amorphous InGaZnO4, O atom (bonded to 2 In, 1 Ga and 1 Zn; 3.12 Å from the defect) at an O vacancy holding one H (charge +1; as H on metal; the missing O was bonded to 1 In, 2 Ga and 1 Zn; nearest metals Zn at 2.0 Å, Ga at 2.2 Å, In at 2.3 Å, Zn at 3.3 Å and Ga at 3.4 Å) by r²SCAN (remark: such values missed their lab check; a learned potential made the glass; includes a lasting rearrangement of the glass) => C_Q (e²qQ/h) of ¹⁷O 2.73 MHz, quadrupolar asymmetry parameter η_Q 0.62